Calculated properties

## Ag3Bi3NpS8 (#166)
r²SCAN results
total magnetic moment per atom: 0.20 μ_B/atom

## Ta2MnRh (#123)
r²SCAN results
Ta 5d projected DOS at the Fermi level (states/eV per Ta atom): 0.71
Mn 3d projected DOS at the Fermi level (states/eV per Mn atom): 0.29
Rh 4d projected DOS at the Fermi level (states/eV per Rh atom): 0.50

## LaAu6In2 (#71)
r²SCAN results
L*: 84
a* coordinate in CIELAB color space: 0.00
CIELAB b*: 3
CIELAB chroma: 3

## Y2Mn3Ge4 (Cmce)
r²SCAN results
formation enthalpy: -0.56 eV/atom